Computed values

- Ca2Ge2Sb in No. 127: r2SCAN+rVV10 average Bader volume of Ca 14.5 Å^3, average Bader volume of Ge 29.1 Å^3, average Bader volume of Sb 35.5 Å^3
- YFe4Sn6 in I-42m: r2SCAN + SOC anisotropy constant K -0.79 MJ/m³, magneto-crystalline anisotropy energy E_MCA -0.28 meV per magnetic atom, spin magnetization 0.48 T
- sodium vanadium selenide (NaVSe2) in No. 166: DFT (r2SCAN) Vzz at the Na nucleus -0.31 ×10²¹ V/m², EFG asymmetry parameter η at the Na site 0.48, magnitude of CQ(Na) 0.773 MHz, highest-frequency Na NQR line 0.401 MHz, Vzz at the V nucleus -6.16 ×10²¹ V/m², EFG asymmetry parameter η at the V site 0.28
- Pt3Sn2Sb in Cmcm: DFT (r2SCAN) Vzz at the Sn nucleus 7.56 ×10²¹ V/m², EFG asymmetry parameter η at the Sn site 0.13